crystal, symmetry, case, theory, Pt vacancy formation energy with RPA correction [eV]
tetragonal PtS, -, V_{Pt}×, r²SCAN with the RPA's correction, 2.87
cubic PdPt6Cu, "Fm-3m, no. 225", V_{Pt}×, r²SCAN with the RPA's correction, 1.46
cubic NdPt3, "Pm-3m, no. 221", V_{Pt}×, r²SCAN with the RPA's correction, 1.77
cubic TmPt7, "Fm-3m, no. 225", V_{Pt}×, r²SCAN with the RPA's correction, 1.25